With rev-vdW-DF2, we obtain for the band of the O-H stretch of weakly hydrogen-bonded OH bonded to Si (one mode per cell) at the reacting site after the step O-Hf(OMe)3* + H2S → O-Hf(OMe)2(SH)* + MeOH (earlier: Hf(OMe)4 monomer binds at O-H and loses OMe as MeOH) on OH-terminated α-cristobalite SiO2(101) with 4.9 single Si-OH groups per nm² (1.6 nm² surface cell) (remark: such values missed their lab check in r2SCAN+rVV10; the product may have lower forms) a harmonic wavenumber of 3506 cm-1.

With rev-vdW-DF2, we obtain for the band of the Si-N stretch of NH2 bonded to Hf and Si (4 modes per cell) at the reacting site before the step N-HfCl(NH2)2* + NH3 → N-Hf(NH2)3* + HCl (earlier: HfCl4 binds at N-H and loses Cl as HCl, then NH3 replaces the grafted group's Cl with NH2, releasing HCl (twice)) on β-Si3N4(0001) with 6.0 NH2 and 6.0 NH per nm² (1.5 nm² cell) (remark: such values missed their lab check in r2SCAN+rVV10; less sure, as it couples to atoms that were held) a harmonic wavenumber (intensity-weighted mean) of 783 cm-1.